First-principles data

| Compound | System | Method | Remark | Result |
|---|---|---|---|---|
| interstitial Si near the interface of HfO2/SiO2 on Si(001) | 2.5 Å into the amorphous HfO2 from interface 2, the first interface of SiO2 with HfO2, bonded to 1 Hf + 3 O at charge +2, bonded to 1 Hf + 3 O at charge 0 | HISS | one site in one model; a metastable level in HSE06; not converged with the cell's size; the same calculation in HSE06 missed its lab check | (+1/0) charge transition level above the Si VBM 1.24 eV |
| a Si vacancy near the interface of SiO2 on Si(111) | 7.8 Å into the Si from interface 2, at a site bonded to 4 Si | HSE | one site in one model; one charge is only metastable; a nearby site is lower; a lower state of another sort isn't counted; this method missed its lab check | (+1/0) charge transition level above the Si VBM -0.03 eV; energy from the +1/0 defect level up to the conduction band minimum of silicon 1.15 eV; +1/0 CTL referenced to the VBM of amorphous SiO<sub>2</sub> 3.62 eV; energy from the +1/0 transition level up to the amorphous SiO<sub>2</sub> CBM 3.85 eV |